Formula  Symmetry  System  Theory  Result
Cs2CrVF10  Pmc21, #26  -  DFT (r2SCAN)  magnetic moment 0.00 Bohr magnetons per atom
thiospinel CoNi2S4  Fd-3m, #227  ε_biax = +2% in the (100) plane, all other strains zero  DFT (PBE)  near-Fermi-level density of states (DOS, window half-width ≈ 0.4 eV) 0.605 states/eV per atom; strain energy 9.541 meV/atom; mean in-plane stress (negative in compression) 5.091 GPa